- rhombohedral Al2GaScO6 (R3m, No. 160): DFT (r2SCAN) (remark: without LO-TO splitting) highest optical phonon frequency at Γ 745 1/cm
- PdCuPO (P4/nmm): DFT (PBEsol) c33 134.2 GPa, c44 12.55 GPa, Poisson's ratio (Voigt–Reuss–Hill average) 0.412, longitudinal sound velocity v_l (polycrystalline) 4.940 km s⁻¹, polycrystalline shear wave velocity 1.911 km s⁻¹, Debye temperature derived from elastic moduli 260.5 K
- MoSi2-type PdTi2 (I4/mmm, No. 139), uniaxially strained by -2.25% along [100]: EAM (force field) min. optical phonon freq. at Γ (imag. as negative) 179.2 1/cm
- Mg2YAs2 (P-3m1): PET-OMat-S (machine-learned potential) min. optical phonon freq. at Γ (imag. as negative) 120.0 1/cm
- cubic OsMn2Si (F-43m, No. 216): hybrid DFT (HSE06) (remark: not the ground state) c44 116.3 GPa, maximum site-projected spin moment 4.168 Bohr magnetons, Poisson's ratio (Voigt–Reuss–Hill average) 0.349, longitudinal sound velocity v_l (polycrystalline) 5.252 km s⁻¹, polycrystalline shear wave velocity 2.526 km s⁻¹, Debye temperature derived from elastic moduli 353.0 K
- KNaCdS2 (I-4m2): DFT (r2SCAN) volume 25.7 Å³/atom
- rhombohedral CdZn2TeO6 (R3, No. 146): SevenNet-l3i5+D3(BJ) (machine-learned potential) ΔH_f -1.27 eV/atom
- hexagonal CdNaP (P63/mmc, No. 194): DFT (r2SCAN) volume 22.6 Å³/atom